o-hafnium dioxide in Pca21, #29, Lu substituting for Hf (Lu_Hf), net spin 1 μB at charge 0 and 0 μB at charge -1 by HSE (remark: the same atoms are lower as another defect; such values missed their lab check) -> ħω_eff, charge state q = 0, along the 0/-1 configuration coordinate 25 meV, structural relaxation energy of the q = -1 state from the atomic positions of the q = 0 state 1.37 eV, Huang–Rhys factor S for relaxation in charge state -1 from the geometry of charge state 0 41, ħω_eff, charge state q = -1, along the 0/-1 configuration coordinate 29 meV, PL FWHM (0 K, electron capture, initial charge 0) 0.58 eV